Calculated properties

With rev-vdW-DF2, we obtain for cyclo[C(CHCH3)CHCHCHCH] adsorbed on Ru(0001) a d_min(C–Ru), adsorbate C to surface Ru of 2.14 Å and a max. C-C bond length (adsorbate) of 1.51 Å.